Computed values

## MnO₈Pb₂Sb (C2/m, #12)
r2SCAN results
nearest neighbours (Mn–O): 1.93 Å
nearest neighbours (Sb–O): 1.97 Å
nearest neighbours (Pb–O): 2.15 Å